Calculated properties

| Crystal | Symmetry | Method | Average Ba-site bond length (8 nearest neighbors) [Å] |
|---|---|---|---|
| Ag1 Ba2 Br5 | C2/c | r²SCAN | 3.344 |